DFT results

| Crystal | Symmetry | Functional | Electronic density of states near the Fermi level (within about 0.4 eV) [states/eV per atom] |
|---|---|---|---|
| SnYLa₂N | P2/m, no. 10 | GGA-PBEsol | 0.703 |